Pd3Se (Cmcm), (100) surface, 7.7 Å film
functional: DFT-PBEsol
work function Φ: 4.39 eV